DFT results

When ZrMoN2 (zirconium molybdenum nitride) (space group R-3, rhombohedral) is calculated with HSE03, the density of states within about 0.4 eV of the Fermi energy is 0.252 states/eV per atom.
When a neutral Se monovacancy (4-fold site) in Ti4MnSe8 (titanium manganese selenide) (space group I-4m2, tetragonal) (cell size N_atoms = 26) is calculated with r2SCAN, the density of states within about 0.4 eV of the Fermi energy is 0.400 states/eV per atom, the spin polarization near the Fermi level is 65.53 %, the cell spin magnetic moment is 15.94 μB and the largest atomic spin magnetic moment is 4.425 μB.
We ran TM on the Fe-Pt-Cu compound FePt6Cu (space group Fm-3m, cubic) (remark: not the ground state) and found that its density of states within about 0.4 eV of the Fermi energy is 0.902 states/eV per atom, its spin polarization near the Fermi level is -12.86 % and its largest atomic spin magnetic moment is 3.265 μB.
We ran r2SCAN+rVV10 on the Y-Pd-In-Al compound Y3PdIn2Al3 (space group P31m, trigonal) and found that its density of states within about 0.4 eV of the Fermi energy is 0.297 states/eV per atom.
We ran PBEsol on LaLuCr2CSi2 (space group Cmcm) and found that its density of states within about 0.4 eV of the Fermi energy is 0.823 states/eV per atom and its mixing energy relative to La2Cr2CSi2 and Lu2Cr2CSi2 in the I4/mmm structure is 26.99 meV per atom.
When ordered La4SbSe2.75S0.25 (space group Fmm2, orthorhombic) is calculated with r2SCAN+SOC, the density of states within about 0.4 eV of the Fermi energy is 0.568 states/eV per atom.
We ran r2SCAN+SOC on a neutral Ca monovacancy in Ca-Y-Cu compound Ca2YCu9 (space group C2/m, monoclinic) (cell size N_atoms = 36) and found that its density of states within about 0.4 eV of the Fermi energy is 0.430 states/eV per atom.
We ran PBEsol on Pb replacing Sb in Hf6IrSb2 (hafnium iridium antimonide) (space group P31m, trigonal) (1 of 6 replaced) and found that its density of states within about 0.4 eV of the Fermi energy is 0.686 states/eV per atom.
We ran WC on UNCl (space group P4/nmm, tetragonal) (remark: doubtful) and found that its density of states within about 0.4 eV of the Fermi energy is 1.579 states/eV per atom and its spin polarization near the Fermi level is 93.89 %.
We ran r2SCAN on a neutral Ge monovacancy in BaPdGe2 (barium palladium germanide) (space group R-3m, rhombohedral) (cell size N_atoms = 52) and found that its density of states within about 0.4 eV of the Fermi energy is 0.338 states/eV per atom.
When neutral Zr on the Pt site (next to 4 Mg and 4 Zr) in Mg-Zr-Pt compound Mg2ZrPt3 (space group P-3m1, trigonal) (cell size N_atoms = 36) is calculated with r2SCAN, the density of states within about 0.4 eV of the Fermi energy is 0.553 states/eV per atom.
We ran PBEsol on a neutral H interstitial defect in Zr2IrNi3Si4 (zirconium iridium nickel silicide) (space group P-4m2, tetragonal) (cell size N_atoms = 40) and found that its density of states within about 0.4 eV of the Fermi energy is 0.420 states/eV per atom.
We ran OFR2 on Sn replacing Si in Au4Si (gold silicide) (space group C2221, orthorhombic) (1 of 6 replaced) and found that its density of states within about 0.4 eV of the Fermi energy is 0.175 states/eV per atom.
When Cd replacing Mg (site 1 of 2) in Mg-Sc-Ni compound Mg4Sc5Ni (space group P4/mmm, tetragonal) (with 12.5% cadmium) is calculated with r2SCAN, the density of states within about 0.4 eV of the Fermi energy is 0.863 states/eV per atom.
When Al replacing Fe in Sc-Fe-Pt compound Sc2FePt (space group Fm-3m, cubic) (1 of 8 replaced) is calculated with vdW-DF2, the density of states within about 0.4 eV of the Fermi energy is 0.734 states/eV per atom, the spin polarization near the Fermi level is -10.41 % and the largest atomic spin magnetic moment is 1.068 μB.
When MgTi5N6 (magnesium titanium nitride) (space group C2/m, monoclinic) is calculated with HSEsol, the density of states within about 0.4 eV of the Fermi energy is 0.242 states/eV per atom.